{"formula": "Mn2CoPt2Pd3", "sg": "Amm2", "xc": "PET-OMat-S (machine-learned potential)", "atomic volume [A^3/atom]": 14.6}
{"formula": "PbAg2GeS3Se", "sg": "P21", "xc": "optB88-vdW", "theoretical bandgap energy [eV]": 1.01}